Compound & Symmetry & Case & Method & Remark & net magnetization [μB per atom] & measured \\
\hline
Rb2NiCl5 & I4mm & - & r2SCAN+SOC & - & 0.12 & - \\
Hf2FeCo6 & C2/m & - & WC & - & 0.89 & - \\
MnN$_{2}$S$_{2}$ & P$\bar{3}$m1 & - & r2SCAN+rVV10 & - & 0.60 & - \\
Co2Pt & C2/m & spins parallel & r2SCAN+SOC & - & 1.34 & - \\
intermetallic Cr$_{2}$Pt$_{3}$ & I4/mmm & - & r2SCAN meta-GGA & doubtful: it relaxed to a cell whose proportions differ from the given one's by over 8% & 1.38 & - \\
intermetallic Ta$_{5}$Fe$_{4}$Co & P4/mmm & - & DFT-LDA & - & 0.44 & - \\
VZrPt$_{2}$S$_{8}$ (vanadium zirconium platinum sulfide) & P3m1 & external pressure of 0.5 GPa & HSE06+D3(BJ) & - & 0.09 & - \\
Co$_{4}$Ga$_{3}$Ge (cobalt gallium germanide) & R$\bar{3}$m & - & DFT (PBEsol) & - & 0.21 & - \\
Fe2PtNiSi4 & Amm2 & - & DFT (PBEsol) & - & 0.28 & - \\
NaV2S2O & P4/mmm & - & r2SCAN+D3(BJ)-ATM & - & 0.00 & - \\
VF$_{3}$ (vanadium(III) fluoride) & Pm$\bar{3}$m & up-up-down-down spin configuration & r2SCAN meta-GGA & - & 0.00 & - \\
SrBiFeNbO$_{6}$ & R3 & -0.75% isotropic strain within the (0001) plane & rSCAN & - & 0.40 & - \\
intermetallic MnCu$_{4}$Hg$_{5}$ & P4/mmm & -1.2% isotropic strain within the (001) plane & DFT (PBEsol) & - & 0.37 & - \\
Hf$_{4}$Fe$_{4}$Au$_{2}$Rh$_{2}$AlIn$_{3}$ & Fmm2 & - & r2SCAN meta-GGA & - & 0.40 & - \\
intermetallic V$_{10}$FeCo & I4/mmm & - & DFT (PBEsol) & - & 0.02 & - \\
intermetallic MnCo$_{4}$Pd$_{4}$ & I4/mmm & at the lattice parameters of MnCo$_{4}$Ni$_{4}$ & DFT (PBEsol) & - & 1.10 & - \\
intermetallic CrFe$_{3}$ & P6$_{3}$/mmc & - & DFT (PBEsol) & - & 0.22 & - \\
Na2RuBr6 & R-3 & - & rev-vdW-DF2 & - & 0.22 & - \\
intermetallic RuCo$_{3}$Pt$_{2}$Ni$_{2}$ & P$\bar{4}$m2 & external pressure of 4 GPa & DFT-LDA & - & 0.64 & - \\
Mn$_{2}$P$_{2}$O$_{7}$ (manganese pyrophosphate) & C2/m & at the lattice parameters of Co$_{2}$P$_{2}$O$_{7}$ & DFT-LDA & - & 0.91 & - \\
CaLaMn4As4 & P4/mmm & - & DFT-LDA & - & 1.05 & - \\
intermetallic MnNi$_{5}$Cu$_{2}$ & I4/mmm & - & r2SCAN-L & - & 0.76 & - \\
Cu$_{3}$TeF$_{8}$ & C222 & - & MS1 & - & 0.06 & - \\
intermetallic Co$_{6}$PdCu & Pmm2 & - & DFT-LDA & - & 1.22 & - \\
intermetallic Fe$_{2}$Co$_{3}$Pt$_{2}$Ni & I$\bar{4}$m2 & - & HSE06 hybrid DFT & - & 1.66 & - \\
intermetallic Mn$_{4}$Co$_{8}$SnPb$_{3}$ & Pm$\bar{3}$m & - & SCAN+rVV10 & - & 1.37 & - \\
SrRuO$_{3}$ (SRO) & I4/mcm & - & HSE06 hybrid DFT & - & 0.40 & SrRuO3 (GdFeO3-type orthorhombic perovskite, Pnma): saturation moment per atom = 0.32 μB (approximate) \\
intermetallic SmMn$_{2}$Sn$_{2}$ & I4/mmm & at the lattice parameters of SmMn$_{2}$Ge$_{2}$ & HISS & - & 2.55 & - \\
intermetallic RuCo$_{3}$Ag & R3m & external pressure of 2 GPa & DFT-LDA & - & 0.93 & - \\
Gd$_{2}$PdAl$_{4}$Si$_{2}$ (gadolinium palladium aluminum silicide) & I4/mmm & - & PBEsol+SOC & - & 1.54 & - \\
FePtNi4 & C2/m & - & r2SCAN meta-GGA & - & 1.04 & - \\
MnPtNi2 & P4/mmm & - & v2-sregTM & - & 1.25 & - \\